Calculated properties

We ran PBE on the (11-20) surface of CuInSe2 [P3m1] (4.1 Å film) (remark: doubtful: it includes the strain energy of another functional's geometry) and found that its surface energy is 0.20 J/m².
We ran PBE on an Au dopant on a Pt site (AuPt) in orthorhombic PtSi [#62] (on 1 of 16 sublattice sites) and found that its density of states within about 0.4 eV of the Fermi level is 0.272 states/eV per atom.
We ran PBEsol on rhombohedral Sc₂InAlN₄ [#166] and found that its volume is 10.8 Å³ per atom.
When β-BaFe₂S₄ is calculated with WC, the largest spin moment on one atom is 2.682 μB.
We ran PBE+D3(BJ) on a nanosheet of trigonal PtS₂ [#164] (4L) and found that its ionization potential is 5.30 eV.
When hexagonal GaVC₂ [#186] is calculated with PBEsol, the hole mass (harmonic mean over directions) is 0.748 m_e, the shear modulus (Hill average) is 56.68 GPa, the Young's modulus (Hill average) is 153.2 GPa, the elastic constant C11 is 290.8 GPa and the elastic constant C12 is 165.3 GPa.
When a Ta dopant on a Ti site (TaTi) in 1T-TiSe₂ (doped at 1 in 9, biaxially strained by -3.6% in the (0001) plane) is calculated with PBE+D3(BJ), the substitution energy is 0.91 eV.
We ran WC on a (100)-oriented ThCr2Si2-type LaPd₂As₂ surface (film thickness 4.3 Å) and found that its theoretical band gap is 0.00 eV. As measured, bulk LaPd2As2 (ThCr2Si2 type, collapsed tetragonal, I4/mmm) has a band gap of 0 eV (a metal, no gap).
We ran PBE+D3(BJ) on a nanosheet of monoclinic BiVSe₄ [#10] (1-layer-thick film) (remark: doubtful: the cell's symmetry or starting geometry may have kept it from a lower structure) and found that its net moment is 0.08 μB per atom.
We ran HSE06 on a (100)-oriented orthorhombic GaAl₂As₃ surface [#44] (film thickness 6.0 Å) and found that its ionization potential is 5.69 eV.
We ran PBE on a Na dopant on a Ca site (NaCa) in rhombohedral Ca₂SiCO₆ [#155] (x_Na = 25%) and found that its lattice constant a is 5.304 Å, its lattice constant c is 17.15 Å, its mean distance from the doped site to its 6 nearest neighbours is 2.504 Å and its change in volume per atom is 2.537 %.
We ran PBEsol on a (112̄0)-oriented rhombohedral MgGePAs surface [#160] (film thickness 4.0 Å) and found that its surface energy is 0.34 J/m².
We ran PBE+D3(BJ) on a Sb dopant on a Mo site (SbMo) in orthorhombic W₃MoS₈ [#44] (on 1 of 4 sublattice sites) and found that its substitution energy is 5.40 eV.
We ran PBEsol on In4GaPAs4 [R3m] and found that its shear modulus (Hill average) is 28.45 GPa, its Young's modulus (Hill average) is 73.60 GPa, its elastic constant C11 is 101.5 GPa, its elastic constant C12 is 41.60 GPa, its elastic constant C13 is 33.60 GPa and its elastic constant C33 is 114.8 GPa.
We ran RPBE on orthorhombic SnSiO₄ [#31] (remark: doubtful: it includes the strain energy of another functional's geometry) and found that its energy of formation is -1.67 eV per atom.
We ran LDA on a neutral Mn vacancy (VMn) in rhombohedral MnBi₂Te₄ [#166] (relative to the pure elements, supercell of 28 atoms) (remark: doubtful: it includes the strain energy of another functional's geometry) and found that its defect formation energy is 0.19 eV.